Calculated properties

DFT-r2SCAN predicts that InTa7 (Cmmm, No. 65) (under 3 GPa) has a volume of 18 Å³/atom. rVV10 gives C6H4F8N2O6 (P-1, No. 2) (remark: doubtful) a hole mass (harmonic mean over directions) of 8.869 m_e. PET-OMat-S (machine-learned potential) gives B4Nb3 (Immm, No. 71) (biaxial ε_∥ = +2%, (100) plane) an energy relative to the unstrained cell of 13.20 meV/atom and a mean in-plane stress, positive in tension of 9.578 GPa. MACE-MPA-0 (machine-learned potential) predicts that Au3Cu4Rh (I4/mmm, No. 139) has a bulk modulus of 141 GPa. PBEsol+DMFT gives TiAsSe4 (P2/m) a largest lasting moment of a d shell in the paramagnet of 0.061 μB, a largest instantaneous moment of a d shell of 1.480 μB and a mass enhancement of the quasiparticles of 1.034. r2SCAN+D3(BJ) gives C10H10Cl2CdN6O2 (P-1) (-1.2% biaxial strain in the (001) plane) (remark: doubtful) a hole mass (harmonic mean over directions) of 2.205 m_e. BEEF-vdW gives S3Sb4 (R-3m, No. 166) (biaxial ε_∥ = +2%, (0001) plane) an energy relative to the unstrained cell of 4.175 meV/atom and a mean in-plane stress, positive in tension of 1.277 GPa. MS-PBEl gives B2Nb4SeSn (P-6m2, No. 187) a density of states within about 0.2 eV of the Fermi level of 0.365 states/eV per atom. DFT-HSE06 gives Ba3SrGe2O6 (P-3m1) a theoretical band gap of 3.1 eV. M11-L predicts that LiSe2V (R3m, No. 160) (biaxial ε_∥ = +0.75%, (0001) plane) (remark: doubtful: the gap is so narrow that the bands may be inverted) has a hole mass (harmonic mean over directions) of 1.763 m_e. DFT-HSE06 predicts that CdHgMg2Te4 (P3m1, No. 156) (with the lattice vectors of Mg2HgZnTe4) has an onset of strong absorption (10 per μm) of 3.165 eV, a reflectance at 589 nm of 21.48 %, a refractive index at 589 nm of 2.700, an extinction coefficient at 589 nm of 0.254, a refractive index at 193 nm of 2.091 and an extinction coefficient at 193 nm of 2.261. DFT-PBEsol predicts that NiPd2Ta (I4/mmm, No. 139) has an elastic constant C13 of 180.9 GPa, an elastic constant C33 of 366.0 GPa, an elastic constant C44 of 123.6 GPa, a Poisson's ratio (Hill average) of 0.312, a longitudinal speed of sound in a polycrystal of 5.319 km/s and a transverse speed of sound in a polycrystal of 2.778 km/s.